* boron oxide (B2O3) (Pbcn): HSEsol calculated energy gap 10.56 eV; vs lab value: B2O3 (amorphous): optical gap = 7.2 eV (UV absorption edge)
* Sn3O4 (P42/mbc): DFT-HSE06 calculated energy gap 2.36 eV; vs lab value: Sn3O4 (phase not stated): optical gap = 2.73 eV (microwave-hydrothermal flower-like microspheres)
* Gd3ScO6 (Cmc2_1): DFT-HSE06 calculated energy gap 5.23 eV
* SmRhS3 (Pnma): DFT-r2SCAN (remark: 4f levels left out) calculated energy gap 0.91 eV
* CaAs2O6 (Pnma): DFT-HSE06 calculated energy gap 3.49 eV
* In2Al2GeTe4 (C2): DFT-HSE06 calculated energy gap 1.94 eV
* RhTa5O14 (P2/c): DFT-HSE06 calculated energy gap 2.89 eV
* Pb4MgSe5 (I4): r²SCAN+rVV10 calculated energy gap 1.11 eV